{"formula": "bare Rh(111)", "case": "C atom (bonded to 3 H and Si; C-Si 1.89 Å) of intact adsorbed SiMe4, coverage 1.01 per nm²", "xc": "RPBE ΔSCF on r2SCAN+rVV10 geometries", "remark": "its lab check passed, but had no case like this", "core-level C 1s binding energy (from the Fermi level, calibrated to one measured line) [eV]": 283.32}
{"formula": "hydroxylated (111) surface of bixbyite-type In₂O₃ with a bridging OH coverage of 3.4 nm⁻²", "case": "C atom (in C9H24HfN3; bonded to 3 H and N; C-N 1.46 Å; one of 2 alike) of the adsorbed product of the step O-H* + Hf(NEtMe)4 → O-Hf(NEtMe)3* + HNEtMe, adsorbate coverage of 0.56 per nm²", "xc": "r2SCAN ΔSCF on r2SCAN+rVV10 geometries", "remark": "its lab check passed, but had no case like this; the product may have lower forms", "core-level C 1s binding energy (from the vacuum level of the adsorbate-free surface, calibrated to one measured line) [eV]": 289.75}
{"formula": "HfO₂(-111) (monoclinic, hydroxylated, 2.3 terminal OH nm⁻² + 2.3 bridging OH nm⁻²)", "case": "C atom (in C6H15HfN2; bonded to 3 H and C; C-C 1.51 Å) of the adsorbed product of the step O-Hf(NEtMe)3* → O-Hf(NEtMe)(NMeCHMe)* + HNEtMe (earlier: Hf(NEtMe)4 binds at O-H and loses NEtMe as HNEtMe), adsorbate coverage of 0.76 per nm²", "xc": "PBEsol ΔSCF on r2SCAN+rVV10 geometries", "remark": "its lab check passed, but had no case like this; the product may have lower forms", "core-level C 1s binding energy (from the vacuum level of the adsorbate-free surface, calibrated to one measured line) [eV]": 289.57}
{"formula": "gaseous pentamethylcyclopentadiene (C5Me5H)", "case": "C atom (bonded to 3 C; C-C 1.35 to 1.49 Å; one of 2 alike), isolated-molecule calculation", "xc": "RPBE ΔSCF on r2SCAN+rVV10 geometries", "core-level C 1s binding energy (from the vacuum level, calibrated to one measured line) [eV]": 289.51, "core-level C 1s binding-energy shift (relative to C bonded to 4 H in gaseous CH4) [eV]": -1.33}
{"formula": "OH-terminated α-cristobalite SiO₂(101) bearing 4.9 single Si–OH groups per square nanometer", "case": "C atom (in C12H16HfN; bonded to 3 H and C; one of 2 alike) of the adsorbed product of the step O-Hf(MeCp)2(OMe)* + NH3 → O-Hf(MeCp)2(NH2)* + MeOH (earlier: Hf(MeCp)2Me(OMe) binds at O-H and loses Me as CH4), adsorbate coverage of 0.61 per nm²", "xc": "PBEsol ΔSCF on r2SCAN+rVV10 geometries", "remark": "its lab check passed, but had no case like this; the product may have lower forms", "core-level C 1s binding energy (from the vacuum level of the adsorbate-free surface, calibrated to one measured line) [eV]": 290.77}
{"formula": "pristine (0001) facet of α-phase Al₂O₃", "case": "C atom (in C2H6N; bonded to 3 H and N; one of 2 alike) of the adsorbed product of the step SiMe2(NMe2)2 → SiMe2(NMe2)* + NMe2*, adsorbate coverage of 0.73 per nm²", "xc": "r2SCAN ΔSCF on r2SCAN+rVV10 geometries", "remark": "its lab check passed, but had no case like this; the product may have lower forms", "core-level C 1s binding energy (from the vacuum level of the adsorbate-free surface, calibrated to one measured line) [eV]": 289.61}
{"formula": "gaseous tricarbonyl(nitrosyl)cobalt (Co(CO)3(NO))", "case": "C atom (bonded to O and Co; one of 3 alike), isolated-molecule calculation", "xc": "HSE06 ΔSCF on r2SCAN+rVV10 geometries", "core-level C 1s binding energy (from the vacuum level, calibrated to one measured line) [eV]": 294.28, "core-level C 1s binding-energy shift (relative to C bonded to 4 H in gaseous CH4) [eV]": 3.44}
{"formula": "pristine CoSi₂(111) terminated by a complete Si–Co–Si triple layer", "case": "C atom (bonded to 2 O and C, and to Si of the surface) of intact adsorbed CF3COOH, adsorbate coverage of 0.91 per nm²", "xc": "RPBE ΔSCF on r2SCAN+rVV10 geometries", "remark": "its lab check passed, but had no case like this; at best metastable, as a reacted form is lower", "core-level C 1s binding energy (from the Fermi level, calibrated to one measured line) [eV]": 287.11}
{"formula": "clean (10-10)-oriented AlN surface", "case": "C atom (in C2H5O; bonded to 3 H and C) of reacted EtOH (split into C2H5O (on Al) and H (on N)), adsorbate coverage of 1.08 per nm²", "xc": "r2SCAN ΔSCF on r2SCAN+rVV10 geometries", "remark": "its lab check passed, but had no case like this; other products may be lower", "core-level C 1s binding energy (from the vacuum level of the adsorbate-free surface, calibrated to one measured line) [eV]": 289.75}
{"formula": "Ru(0001)-p(2×2)-O (θ = 1/4, hcp sites)", "case": "C atom (in C9H15Pt; bonded to 3 H and Pt; one of 3 alike) of the adsorbed product of the step Pt(MeCp)Me3 → C9H15Pt* + H* (Pt(MeCp)Me3 dissociates at a C-H bond of the ring's methyl), adsorbate coverage of 0.99 per nm²", "xc": "PBEsol ΔSCF on r2SCAN+rVV10 geometries", "remark": "its lab check passed, but had no case like this; the product may have lower forms; a charge-transfer final state, so the main line may lie higher", "core-level C 1s binding energy (from the Fermi level, calibrated to one measured line) [eV]": 284.06}
{"formula": "bare Mo(110)", "case": "C atom (bonded to H and 2 C, and to 3 Mo of the surface) of intact adsorbed CoCp2, coverage 0.89 per nm²", "xc": "RPBE ΔSCF on r2SCAN+rVV10 geometries", "remark": "its lab check passed, but had no case like this; partly dissociated, with a bond stretched by over 18%", "core-level C 1s binding energy (from the Fermi level, calibrated to one measured line) [eV]": 284.44}
{"formula": "pristine tungsten (110) substrate", "case": "C atom (bonded to H and 2 C, and to 2 W of the surface; one of 2 alike) of intact adsorbed pyrrole, adsorbate coverage of 0.88 per nm²", "xc": "PBEsol ΔSCF on r2SCAN+rVV10 geometries", "remark": "its lab check passed, but had no case like this", "core-level C 1s binding energy (from the Fermi level, calibrated to one measured line) [eV]": 284.49}